Task: estimate the HSE06 result for SnS2 (#227).
Answer: volume per atom 23.5 Å3/atom

Q: What does r²SCAN give for a (010) slab of Rb2AgNbS4 (#70) (thickness t = 6.8 Å)?
A: The ionization potential is 4.96 eV.

Task: estimate the LDA result for a neutral As antisite on the Ga site (As_Ga) (site 2 of 3) in In3Ga3P5As (#6) (periodic cell with 24 atoms).
Answer: calculated ε(lowest unoccupied) − ε(highest occupied) 0.000 eV

Task: estimate the HSE06 result for a neutral interstitial B atom (B_i) in Pd3AuP8 (#148) (24-atom cell, chemical potentials of the pure elements) (remark: doubtful: it includes the strain energy of another functional's geometry).
Answer: defect formation enthalpy ΔHf 2.44 eV

Q: What does r²SCAN give for the (11-20) surface of CaSn2 (R-3m) (6.6 Å film)?
A: The work function Φ is 3.84 eV.

Task: estimate the r²SCAN result for MgTaRuIr (#216) (remark: doubtful: the gap is so narrow that the bands may be crossed or inverted).
Answer: calculated electronic band gap 0.08 eV

Task: estimate the HSE06 result for CoNi2Al2 (#166).
Answer: calculated electronic band gap 0.00 eV

Task: estimate the r²SCAN result for the (001) surface of MgYGe (I4/mmm) (7.6 Å film).
Answer: γ_surf 0.93 J/m²

Task: estimate the r²SCAN result for the (100) surface of Sc2HfGe2 (P4/mbm) (3.6 Å film).
Answer: work function Φ 3.53 eV

Task: estimate the PBEsol result for Hf2Zr2VN5 (#12).
Answer: polycrystalline longitudinal sound velocity 6.922 km s⁻¹, transverse acoustic velocity vT in polycrystalline form 3.980 km s⁻¹ and Debye temperature (elastic) 590.4 K

Task: estimate the PBEsol result for H3Fe2O3Cl (R-3m).
Answer: density of states within about 0.4 eV of the Fermi energy 0.531 states/eV per atom, DOS spin polarization near EF -97.80 % and maximum local spin moment 3.604 μB

Q: What does SevenNet-0 (machine-learned potential) give for Pb substituting for Ag in Sc2IrAg (P4/mmm) (1 in 8)?
A: The ΔE_sub is 0.30 eV.

Q: What does r²SCAN+SOC give for an Ag substitutional on Pt (Ag_Pt) (site 2 of 3) in Ca2Pt4ZnSi3 (#115) (sublattice concentration 1/16) (remark: doubtful: it includes the strain energy of another functional's geometry)?
A: The ΔE_sub is 1.63 eV.

Q: What does r²SCAN give for a Si substitutional on Sb (Si_Sb) in FrMnSb (#129) (sublattice concentration 1/8)?
A: The net spin magnetic moment per cell is 1 μB and the maximum local spin moment is 4.398 μB.

Task: estimate the SCAN+rVV10 result for an Al substitutional on Ag (Al_Ag) (site 2 of 2) in Ag3PSe4 (#31) (sublattice concentration 1/12) (remark: doubtful: it includes the strain energy of another functional's geometry).
Answer: ΔE_sub -0.54 eV

Q: What does r²SCAN give for TaNbVW9 (Imm2)?
A: The density of states within about 0.4 eV of the Fermi energy is 0.411 states/eV per atom, the Voigt–Reuss–Hill shear modulus is 125.7 GPa, the Young's modulus E in the Hill approximation is 329.0 GPa, the energy relative to the composition-weighted average of NbV2W9 and Ta2NbW9 in their Immm forms is 3.382 meV per atom, the ν (Hill average) is 0.309 and the polycrystalline longitudinal sound velocity is 5.148 km s⁻¹.

Q: What does LDA give for BaIrO2 (#63) (remark: doubtful: it includes the strain energy of another functional's geometry)?
A: The formation energy is -1.81 eV atom⁻¹.

Q: What does r²SCAN give for Ba4PdSeI2 (#10)?
A: The density of states within about 0.4 eV of the Fermi energy is 0.685 states/eV per atom.

Task: estimate the BEEF-vdW result for Ti2Zr2MoC5 (#160).
Answer: density of states within about 0.4 eV of the Fermi energy 0.275 states/eV per atom

Q: What does TASK give for a 2D sheet of HfTeSe4 (#12) (layer count 2) (remark: doubtful)?
A: The CBM effective mass is 0.20 m_0.

Task: estimate the HSE06 result for the (101) surface of Pd3ZnIn2 (P4/mmm) (12.0 Å film) (remark: doubtful: it includes the strain energy of another functional's geometry).
Answer: γ_surf 1.31 J/m²

Task: estimate the HSE06 result for half-Heusler MgPtSn.
Answer: density of states within about 0.4 eV of the Fermi energy 0.373 states/eV per atom

Task: estimate the HSE06+D3(BJ) result for a Ge substitutional on Ga (Ge_Ga) (next to 1 Ga and 3 Se) in ordered In0.25Ga0.75Se0.5S0.5 (#164) (sublattice concentration 1/18).
Answer: calculated ε(lowest unoccupied) − ε(highest occupied) 0.000 eV and maximum local spin moment 0.135 μB

Task: estimate the N12 result for the (11-20) surface of TlGeSbBr6 (P312) (10.7 Å film) (remark: doubtful: the cells may differ in a second way, such as a distortion that only some of them made, so their differences needn't come from the stated change).
Answer: calculated minimum direct band gap 2.366 eV

Q: What does HISS give for a (100) slab of Zr2Ge (approximately 10 Å thick, with Hf on the outermost Zr sites)?
A: The calculated electronic band gap is 0.00 eV.

Q: What does PBEsol give for a P substitutional on As (P_As) (next to 3 Mo and 1 Nb) in MoNbAs3 (#12) (sublattice concentration 1/18)?
A: The density of states within about 0.4 eV of the Fermi energy is 0.458 states/eV per atom.

Q: What does BEEF-vdW give for the (110) surface of TaNb4Mo5 (P4/mmm) (9.0 Å film)?
A: The work function Φ is 4.62 eV.

Q: What does HSE06 give for a (110) slab of ZrAgZn2 (#225) (thickness t = 9.0 Å)?
A: The density of states within about 0.2 eV of the Fermi energy is 0.390 states/eV per atom.

Q: What does r²SCAN give for Ru substituting for Y in Y2BiO2 (I4/mmm) (1 in 10)?
A: The unit-cell parameter a is 3.853 Å, the c is 13.66 Å, the average distance from the impurity site to the 4 nearest atoms is 2.022 Å and the per-atom volume change ΔV/V0 is 0.494 %.

Task: estimate the PBEsol result for SrCuInSeS2 (#36).
Answer: volume per atom 21.0 Å3/atom

Task: estimate the r²SCAN result for CoAu3Ni3 (#44).
Answer: magnetic moment 0.53 μB/atom

Q: What does PBEsol give for a (110) slab of MgRuGa (approximately 14 Å thick, with Al on the outermost Ga sites)?
A: The work function Φ is 4.30 eV.